Calculated properties

the gas-phase reaction RuHF2 → RuF + HF was studied in CCSD(T)//PBE0-D3(BJ) (remark: not checked against measurements; spin-orbit coupling is treated only roughly), where its enthalpy change of the reaction at 298 K equals 196.5 kJ mol⁻¹. Within ωB97M-V//PBE0-D3(BJ), the gas-phase reaction Ge(NEtMe)2 → Ge(NHMe)(NEtMe) + C2H4 (remark: not checked against measurements) is found to have an enthalpy change of the reaction at 298 K of 67.9 kJ mol⁻¹, a Gibbs free energy change of the reaction at 298 K and 1 bar of 15 kJ mol⁻¹, a Gibbs free energy change of the reaction at 500 K and 1 bar of -22 kJ mol⁻¹ and a Gibbs free energy change of the reaction at 700 K and 1 bar of -60 kJ mol⁻¹. the gas-phase reaction Al(N(CH3)2)Br2 → AlHBr2 + CH3NCH2 was studied in CCSD(T)//PBE0-D3(BJ) (remark: not checked against measurements), where its molar reaction enthalpy at 298 K equals 184.0 kJ mol⁻¹. the gas-phase reaction Zr(NMe2)3(O2CH) → ZrH(NMe2)3 + CO2 was studied in PBE0-D3(BJ) (remark: not checked against measurements), where its enthalpy change of the reaction at 298 K equals 180.6 kJ mol⁻¹ and its entropy of reaction at 298 K and 1 bar equals 140 J/(mol K). Within r²SCAN-D4//PBE0-D3(BJ), the gas-phase reaction Ir(EtCp)(C2H4)2 + H2 → IrH(C2H4)2 + EtCpH (remark: not checked against measurements) is found to have an enthalpy change of the reaction at 298 K of 179.9 kJ mol⁻¹. Within PBE0-D3(BJ)//ωB97X-D3(BJ), gas-phase silyl group transfer between Ni(CH2CHCH2)2 and Si2H6 producing Ni(CH2CHCH2)(SiH3) and SiH3CH2CHCH2 (remark: not checked against measurements) is found to have a ΔH of reaction at 298 K of 105.3 kJ mol⁻¹. Within PBE0-D3(BJ)//ωB97X-D3(BJ), the gas-phase reaction HfCpCl3 + Si(OCH3)(OSiH3)3 → Hf(OSi(OSiH3)3)Cl3 + cyclo[CH(CH3)CHCHCHCH] (second reactant: a molecular model of a methoxy group; surface modeled: silica) (remark: not checked against measurements) is found to have a ΔH of reaction at 298 K of -43.5 kJ mol⁻¹. the gas-phase reaction Zn(C2H5)Br → Zn(C2H5) + Br was studied in RPBE//PBE0-D3(BJ) (remark: not checked against measurements), where its molar reaction enthalpy at 298 K equals 359.2 kJ mol⁻¹. the gas-phase reaction Si(iPr)Cl3 → SiHCl3 + propene was studied in ωB97M(2)//PBE0-D3(BJ) (remark: not checked against measurements), where its enthalpy change of the reaction at 298 K equals 138.5 kJ mol⁻¹. the gas-phase reaction WO2Cl → WO2 + Cl was studied in r²SCAN+rVV10//PBE0-D3(BJ), where its molar reaction enthalpy at 298 K equals 479.7 kJ mol⁻¹. the gas-phase reaction HfCpCl3 + cyclo[CH2SiH2CH2SiH2] → Hf(CH2SiH2CH2SiH2(cyclo[CHCHCHCHCH]))Cl3 (second reactant: a molecular model of a carbosilane ring of two Si; surface modeled: a low-k organosilicate) was studied in PW6B95-D3(BJ)//ωB97X-D3(BJ) (remark: not checked against measurements; the new group bends back onto the metal, which a surface may not allow), where its ΔH of reaction at 298 K equals 78.8 kJ mol⁻¹. Within ωB97M-V//ωB97X-D3(BJ), the gas-phase reaction of Co(CO)3 with NH3 giving the oxidative-addition product CoH(NH2)(CO)3 (remark: this method missed its lab check on transition metals' reaction enthalpies; a species has a lower, rearranged form) is found to have a ΔH of reaction at 298 K of 46.9 kJ mol⁻¹, a ΔG of reaction at 100 °C and 1 bar of 97.6 kJ mol⁻¹, a ΔG of reaction at 200 °C and 1 bar of 111.2 kJ mol⁻¹, a ΔG of reaction at 300 °C and 1 bar of 124.6 kJ mol⁻¹ and a ΔG of reaction at 400 °C and 1 bar of 137.8 kJ mol⁻¹. the gas-phase reaction Rh(allyl)(CO)2 + H2 → RhH(CO)2 + propene was studied in PBE0-D3(BJ) (remark: not checked against measurements), where its enthalpy change of the reaction at 298 K equals 103.3 kJ mol⁻¹ and its entropy of reaction at 298 K and 1 bar equals 75 J/(mol K). the gas-phase reaction BH2(NEtMe) → BH3 + MeN=CHMe was studied in PBE0-D3(BJ) (remark: not checked against measurements), where its enthalpy change of the reaction at 298 K equals 249.6 kJ mol⁻¹ and its entropy of reaction at 298 K and 1 bar equals 151 J/(mol K). the gas-phase ligand exchange IrCp(CO)2 + Al(CH3)3 → Ir(CH3)(CO)2 + Al(CH3)2Cp was studied in ωB97M-V//ωB97X-D3(BJ) (remark: not checked against measurements), where its ΔH of reaction at 298 K equals 169.1 kJ mol⁻¹, its ΔG of reaction at 100 °C and 1 bar equals 159.6 kJ mol⁻¹, its ΔG of reaction at 200 °C and 1 bar equals 157.0 kJ mol⁻¹, its ΔG of reaction at 300 °C and 1 bar equals 154.2 kJ mol⁻¹ and its ΔG of reaction at 400 °C and 1 bar equals 151.5 kJ mol⁻¹. Within ωB97M(2)//PBE0-D3(BJ), the gas-phase reaction Al(C2H5)F2 → Al(C2H5)F + F (remark: not checked against measurements) is found to have a molar reaction enthalpy at 298 K of 654.1 kJ mol⁻¹.